{"formula": "In0.0625Al0.9375As–In0.0625Al0.9375As0.5P0.5 heterointerface on GaAs(001)", "xc": "HSE06 with spin–orbit coupling", "electron barrier from the first layer into the second [eV]": -0.187, "hole barrier from the first layer into the second [eV]": 0.225, "calculated first layer's gap [eV]": 1.923, "calculated second layer's gap [eV]": 1.961}
{"formula": "crystalline Nb3Au on amorphous HfO2 with 4.5 O/nm² between them", "xc": "r²SCAN", "remark": "a learned potential made the glass; this method failed its lab check", "effective work function [eV]": 4.020}
{"formula": "NiB on an InGaP2(001) substrate", "xc": "r²SCAN", "interface energy [J/m²]": 0.72}
{"formula": "cubic SiC2N4(110)/α-BaCu2S2(100) junction", "xc": "r2SCAN+rVV10", "work of separation [J/m²]": 0.37, "shortest distance across [Å]": 2.07, "interface dipole [eV]": 1.32}
{"formula": "In0.125Al0.875As0.875Sb0.125/In0.3125Ga0.6875As on In0.3125Ga0.6875As(001)", "xc": "HSE06 with spin–orbit coupling", "electron barrier from the first layer into the second [eV]": -0.689, "hole barrier from the first layer into the second [eV]": -0.281, "calculated first layer's gap [eV]": 1.763, "calculated second layer's gap [eV]": 0.793}
{"formula": "ScCu on an α-Ga2O3(0001) substrate", "xc": "r²SCAN", "interface energy [J/m²]": -5.70}
{"formula": "Ru(0001) on a SiO2(0001) (quartz type) substrate", "xc": "r2SCAN+rVV10 with HSE06 band edges", "electron barrier [eV]": 2.87}
{"formula": "tetragonal MgF2(100)/bcc Ta(100) junction", "xc": "r2SCAN+rVV10", "remark": "this method missed its lab check", "static permittivity of the film along the normal": 5.35}
{"formula": "B2 YAg(110)/monoclinic As2S3(010)", "xc": "r2SCAN+rVV10 with HSE06 band edges", "remark": "this method failed a lab check: a barrier's change between two metals on one substrate", "electron barrier [eV]": 1.18, "hole barrier [eV]": 1.52}
{"formula": "Y2C on a H-terminated diamond(110) substrate", "xc": "r²SCAN", "interface energy [J/m²]": 0.34}
{"formula": "Hf2Si on a Si(001) substrate, with Sb segregation", "xc": "r²SCAN", "interface energy [J/m²]": 1.18}
{"formula": "I-42m Ag2BaGeS4(110) on R-3m RbSmSe2(11-20)", "xc": "r2SCAN+rVV10 with HSE06 band edges", "remark": "4f levels left out", "valence offset (film less substrate) [eV]": 0.44, "conduction offset (film less substrate) [eV]": -0.45}